## GaN (gallium nitride), Be_Ga-Fe_Ga pair, charge -1, spin 5/2, about C1 symmetry, nucleus: Ga with 4 N at 1.95 Å, 3.17 Å from the atom with the most spin
DD-PBE0 on HSE06 geometries results
remark: the isotropic part lacks core polarization
isotropic hyperfine parameter a(⁶⁹Ga): 7.11 MHz
axial hyperfine coupling constant b of ⁶⁹Ga (with A∥ = a + 2b): 1.00 MHz

## monoclinic gallium oxide, Li_Ga-Zr_Ga pair, charge 0, spin 1/2, on the Ga site with 4 O at a mean 1.84 Å and the Ga site with 6 O at a mean 2.00 Å, about C1 symmetry, nucleus: Ga with 4 O at 1.83 to 1.86 Å, 3.28 Å from the atom with the most spin
r2SCAN on HSE06 geometries results
remark: the isotropic part lacks core polarization; in a test radical the isotropic part was over 25% off the all-electron value
isotropic hyperfine parameter a(⁶⁹Ga): -22.5 MHz
axial hyperfine coupling constant b of ⁶⁹Ga (with A∥ = a + 2b): 0.66 MHz

## GaAs (gallium arsenide), Sn_Ga-Hᵢ pair, charge +1, spin 1/2, about C3v symmetry, nucleus: Ga with 4 As at 2.44 to 2.48 Å and 1 H at 2.74 Å, 4.1 Å from the atom with the most spin, mean of 3 alike
PBEsol on HSE06 geometries results
remark: this charge is never the stable one; the isotropic part lacks core polarization
isotropic hyperfine parameter a(⁶⁹Ga): 55.4 MHz
axial hyperfine coupling constant b of ⁶⁹Ga (with A∥ = a + 2b): 2.01 MHz